Crystal; System; Functional; Remark; Result
the reaction SiBr2Cl* → SiBrCl* + Br* on Si-terminated C49-TiSi2(021) (axes a < c < b); -; optB88-vdW//rev-vdW-DF2; not checked against measurements; reaction energy with each species adsorbed separately -0.63 eV
elementary step CH3C(CH)C(CH2)CH3* + * → CH3C(C)C(CH2)CH3* + H* on Ru(10-15); -; r²SCAN+rVV10//rev-vdW-DF2; not checked against measurements; reaction energy with each species adsorbed separately -0.87 eV
H2 dissociation (H2* → 2 H*) on Mo(110) with 7.1 preadsorbed CO per nm²; slab cell with a surface area of 1.12 nm²; rev-vdW-DF2; not checked against measurements; reaction energy with each species adsorbed separately -0.85 eV
reaction Al(N(CH3)2)(Cp)* → Al(N(CH3)2)* + (Cp)* on Al-terminated Al3Ti(110); -; RPBE//rev-vdW-DF2; this method puts whole depositions too far uphill; reaction energy with each species adsorbed separately 0.70 eV
Ru(CO)5(ads) → Ru(CO)4(ads) + CO(ads) on RuAl(100) with Al termination; -; RPBE//rev-vdW-DF2; this method puts whole depositions too far uphill; reaction energy with each species adsorbed separately -1.00 eV
reaction Pt(MeCp)(CH3)2* → Pt(MeCp)(CH3)* + CH3* on Pt(111); -; RPBE//rev-vdW-DF2; this method puts whole depositions too far uphill; reaction energy with each species adsorbed separately -0.28 eV
the reaction CH3Cl* → CH3* + Cl* on Si-terminated TaSi2(10-12); -; rev-vdW-DF2; not checked against measurements; reaction energy with each species adsorbed separately -1.82 eV
the reaction Ir(CH2CHCH2)(CO)3* + H* → Ir(CO)3* + CH3CHCH2* on Si-terminated IrSi(011) (axes b < a < c); -; rev-vdW-DF2; this method puts whole depositions too far uphill; reaction energy with each species adsorbed separately -0.90 eV
dissociation of SiCl3OC(CH3)(CHC(CH3)(O))* into acac* and SiCl3* on Si-terminated RhSi(011) (MnP structure, b < a < c setting); acac: acetylacetonate; optB88-vdW//rev-vdW-DF2; "not checked against measurements; a lower, chelated state may have been missed"; reaction energy with each species adsorbed separately -0.16 eV
amorphous Si3N4 with 4.3 F and 4.3 NH per nm²; reaction MoF6 → MoF5* + F* (opening one of the surface's Si-N bonds), 1.16 nm² cell; r²SCAN+rVV10; "not checked against measurements; its edge-sharing tetrahedra may be unusually reactive; one patch of a glass that a learned potential made; the slab has a lower form"; reaction energy with the products still adsorbed, referenced to the separated reactants -1.17 eV
the reaction CHNH2* → CNH2* + H* on Si-terminated HfSi(210) (axes b < c < a); -; optB88-vdW//rev-vdW-DF2; not checked against measurements; reaction energy with each species adsorbed separately 0.44 eV
amorphous Al2O3 with 7.2 OH per nm²; "reaction O-H* + MoO2Cl2 → O-MoO2Cl* + HCl at a full inhibitor layer of butylphosphonic acid (bound by BuPO3H2 + OH* → PC4H10O3* + H2O; 5.4 per nm²), less one molecule per cell,, 1.11 nm² cell"; r²SCAN+rVV10; "not checked against measurements; one patch of a glass that a learned potential made; the reference layer relaxed to a lower form; the slab has a lower form"; "reaction energy with the products still adsorbed, referenced to the separated reactants -0.34 eV; reaction energy between isolated reactants and isolated products -0.84 eV"
a-HfO2 (6.7 OH/nm²); "reaction [C4H9O3P]H* + MoO2Cl2 → [C4H9O3P]MoO2Cl* + HCl at a full inhibitor layer of butylphosphonic acid (bound by BuPO3H2 + OH* → PC4H10O3* + H2O; 3.3 per nm²), in-plane cell area 1.19 nm²"; r²SCAN+rVV10; "not checked against measurements; one patch of a glass that a learned potential made; the separated products may be too high"; reaction energy between isolated reactants and isolated products -0.01 eV
amorphous SiO2 with 1.4 free OH per nm²; etch step (*O)3Si(OH) + HCl(g) → (*O)2SiCl(OH) + *OH (HCl breaking the Si-O back bond), at the Si that starts bonded to O at 1.62, O at 1.64, O at 1.64 and O at 1.66 Å, whose 1.66 Å bond breaks, 1.45 nm² cell; HSE06-D3(BJ)//r²SCAN+rVV10; "not checked against measurements; one patch of a glass that a learned potential made; one site of one small amorphous model; other bonds change too; the surface is metastable, as it has a lower form"; reaction energy from separated reactants to product -1.55 eV
reaction Ti(N(CH3)2)2(NH)Cl2* → Ti(N(CH3)2)2(HCl)NCl* on N/Ti-terminated TiN(100); -; RPBE//rev-vdW-DF2; this method puts whole depositions too far uphill; reaction energy with each species adsorbed separately 1.60 eV
Co(CO)2(NO)* → Co(CO)(NO)* + CO* on Co/Si-terminated CoSi(100); -; optB88-vdW//rev-vdW-DF2; this method puts whole depositions too far uphill; reaction energy with each species adsorbed separately -0.52 eV
Ta(NH2)Br2(ads) → Ta(NH2)Br(ads) + Br(ads) on ε-TaN(10-11) (N termination); -; optB88-vdW//rev-vdW-DF2; this method puts whole depositions too far uphill; reaction energy with each species adsorbed separately -0.56 eV
the reaction CH2C(N)NH* → CH2C(N)N* + H* on Ni/Si-terminated NiSi(111); -; r²SCAN+rVV10//rev-vdW-DF2; not checked against measurements; reaction energy with each species adsorbed separately -0.05 eV
loss of one Cl atom from adsorbed Al(CH3)Cl2 to the Al/Sc-terminated Al3Sc(111) surface, leaving Al(CH3)Cl* and Cl*; -; optB88-vdW//rev-vdW-DF2; this method puts whole depositions too far uphill; reaction energy with each species adsorbed separately -0.20 eV
(0001)-oriented 4H-SiC whose topmost Si atoms each carry one OH; reaction O-H* + MoF6 → O-MoF5* + HF, in-plane cell area 0.98 nm²; optB88-vdW//r²SCAN+rVV10; "not checked against measurements; on the hexagonally stacked one of this polytype's two terraces"; "reaction energy with the products still adsorbed, referenced to the separated reactants -0.44 eV; reaction energy between isolated reactants and isolated products -0.01 eV; ΔE_des (gaseous product) 0.42 eV"
the reaction CH2C* → CHC* + H* on Al-terminated θ-CuAl2(001); -; optB88-vdW//rev-vdW-DF2; "not checked against measurements; the surface itself rearranges"; reaction energy with each species adsorbed separately 0.76 eV
Si(100)-(2×1), with one Cl on each dimer atom; reaction AsH3 → AsH2* + H* (opening one of the surface's Si-Si bonds), 1.18 nm² cell; r²SCAN+rVV10; not checked against measurements; reaction energy with the products still adsorbed, referenced to the separated reactants 0.30 eV
surface step WOCl4* + H* → WOCl3* + HCl* on the (110) face of tungsten; -; rev-vdW-DF2; this method puts whole depositions too far uphill; reaction energy with each species adsorbed separately 1.15 eV
surface step CH2C(O)CHO* + O* → CH2C(O)CO* + OH* on the (111) face of copper; -; r²SCAN+rVV10//rev-vdW-DF2; not checked against measurements; reaction energy with each species adsorbed separately -0.05 eV